When a surface Mo atom (bonded to H and 10 Mo; level with the adsorbate-free surface's top heavy atom) beside intact adsorbed Ta(NtBu)(NEt2)3 on Mo(110) (clean surface) (areal coverage of 0.65 per square nanometer) is calculated with PBEsol ΔSCF on r²SCAN+rVV10 geometries (remark: its lab check passed, but had no case like this), the Mo 3d5/2 binding energy (referenced to the Fermi level, calibrated to one measured line) is 227.63 eV and the ΔE<sub>B</sub>(Mo 3d5/2) relative to the substrate line is -0.26 eV.